DFT results

| Compound | Case | Method | Remark | Standard deviation of the whole ESR pattern from In, Ga and H hyperfine splittings [mT] | Standard deviation of the whole ESR pattern from In, Ga and H hyperfine splittings (without the nucleus that adds most) [mT] | Participation ratio of the spin (as a share of a cell of about 170 atoms) |
|---|---|---|---|---|---|---|
| low-density a-InGaZnO$_4$ (ρ = 5.24 g/cm³) | O vacancy (charge +1; the missing O was bonded to 1 In and 2 Zn; nearest metals Zn at 1.7 Å, In at 2.2 Å, Zn at 2.3 Å, Zn at 3.7 Å and In at 4.0 Å) | HSE06 on r2SCAN geometries | not checked against measurements; a learned potential made the glass; this form is never the stable one in HSE06 | 326.6 | 10.2 | 0.038 |